Calculated properties

formula; space group; system; functional; remark; result
a-InGaO (In:Ga = 2:1); -; "In atom (bonded to 5 O; 2.88 Å from the defect) at interstitial H (charge +1; as a hydroxyl; nearest metals In at 2.5 Å, In at 2.7 Å, In at 2.7 Å, In at 2.8 Å and In at 2.9 Å)"; r2SCAN; "not checked against measurements; a learned potential made the glass; without the cell's charged background, about 0.2 eV higher per unit of positive charge; with the core hole its sign may differ"; "initial-state In 1s binding-energy shift (relative to its element's mean in the defect-free film) 0.01 eV; initial-state In 1s binding-energy shift (relative to the same atom without the defect) 0.14 eV"
aqueous Ge(OH)₃-OGe(OH)₃ + HF₂⁻ reaction (Ge–O cleavage, GeO₂ cluster model); -; A-type (associative) path, +1 explicit H2O, 1 M etchant; LC-ωPBE-D3(BJ)/SMD//B3LYP-D4; "this method missed its lab check; in ωB97M-V/SMD it lies below a neighboring minimum, so is no barrier from that side; with so few waters the separated reactants lie too high, so the etchant seems too reactive"; Gibbs energy of the second transition state relative to the separated reactants (H transfer, 25 °C) 13.0 kJ/mol
amorphous In-Ga-Zn oxide (In:Ga:Zn = 4:1:1); -; In atom (bonded to 6 O at 2.08 to 2.27 Å), defect-free, quenched sample 6; LAK on r2SCAN geometries; "such values missed their lab check, which had only other elements; a learned potential made the glass"; quadrupole coupling C_Q of ¹¹⁵In -123 MHz
the aqueous oxidation of the Si-H bond of SiH2(OH)-H by peracetic acid; -; 3 further explicit waters, etchant at 1 mol/L, multistep oxidation; ωB97M-V/SMD//B3LYP-D4; this method missed its lab check; "gas-phase electronic part of the Gibbs energy barrier at 25 °C 65.6 kJ/mol; continuum solvation part of the Gibbs energy barrier at 25 °C -15.2 kJ/mol; zero-point part of the Gibbs energy barrier at 25 °C 1.3 kJ/mol; thermal enthalpy part of the Gibbs energy barrier at 25 °C -0.7 kJ/mol; entropic (-TΔS) part of the Gibbs energy barrier at 25 °C 47.2 kJ/mol"
α-AlF3(01-12) at its fivefold site; -; reaction Al(CH3COO)* + 2 F* → Al vacancy + AlF2(CH3COO)(g) at a top Al atom (originally bonded to 5 F), 1.92 nm² cell; r2SCAN+rVV10; not checked against measurements; desorption energy of the etch product 6.46 eV
single niobium adatom at an A-type step, with its square microfacet, on Pt(111); -; -; transition-state theory on r2SCAN+rVV10 with PBEsol's prefactor; "this method missed its lab check on barriers; the adatom is metastable, as it's lower once it enters or rearranges the surface; the slab's magnetism may be an artefact; only a scale, as the barrier is under 3 kT"; "rate per path of hopping on the terrace (250 °C) 3e+11 s⁻¹; rate per path of hopping on the terrace (400 °C) 5.4e+11 s⁻¹"
a-GaZnO (Ga:Zn = 5:1); -; O atom (bonded to 3 Ga at 1.83 to 1.98 Å), quenched sample no. 6, free of defects; r2SCAN with semicore states; "such values missed their lab check; a learned potential made the glass"; quadrupole coupling C_Q of ¹⁷O 4.67 MHz
calcium and titanium co-doped Al₀.₇₅Sc₀.₂₅N, hexagonal BN-like polymorph with planarity enforced, 8.33% and 8.33% of cation sites respectively; -; fully relaxed, single Al₂₈Sc₁₂Ti₄Ca₄N₄₈ SQS; r2SCAN+rVV10; -; "mean Bader charge of Al 2.50 e; mean Bader charge of Ti 2.06 e; mean Bader charge of Sc 1.88 e; mean Bader charge of Ca 1.39 e; mean Bader charge of N -2.22 e"
monolayer PtSe2 on a polar monolayer of CuGaP2Se6; -; √3×√3 on 1×1 cells, rotated by 30°, the polar layer strained to fit, the polar layer's dipole away from PtSe2, which lies on its side without the Cu; rev-vdW-DF2; not checked against measurements; "valence band maximum relative to the vacuum above -5.778 eV; conduction band minimum relative to the vacuum above -5.295 eV"
palladium silicide (Pd₂Si); P6̄2m; Mn in solid solution, Δμ_i ≤ 0 and vacancy E_f ≥ 0 as the only bounds on the rich limits, no limits from other compounds; RPBE on r2SCAN geometries; the same calculation in r2SCAN missed its lab check; "equilibrium activation energy of diffusion by Pd vacancies, from its most stable site (Pd-rich) 3.91 eV; equilibrium activation energy of diffusion by Pd vacancies, from its most stable site (Si-rich) 1.42 eV"
Mo(110) (clean surface); -; "O atom (in C11H10Co2O5; bonded to C, and to 2 Mo of the surface) of the adsorbed product of the step CCTBA → CO* + C11H10Co2O5* (CCTBA dissociates at its Co-C bond), coverage 0.89 × 10¹⁴ cm⁻²"; PBEsol ΔSCF on r2SCAN+rVV10 geometries; "its lab check passed, but had no case like this; the product may have lower forms"; core-level O 1s binding energy (from the Fermi level, calibrated to one measured line) 531.51 eV
bare (010) face of beta-Ga₂O₃; -; "C atom (in C2H5Zn; bonded to 2 H, C and Zn) of reacted ZnEt2 (split into C2H5Zn (on Ga and O) and C2H5 (on Ga)), coverage 0.73 × 10¹⁴ cm⁻²"; r2SCAN ΔSCF on r2SCAN+rVV10 geometries; "its lab check passed, but had no case like this; the surface is metastable, as it has a lower form; other products may be lower"; core-level C 1s binding energy (from the vacuum level of the adsorbate-free surface, calibrated to one measured line) 290.72 eV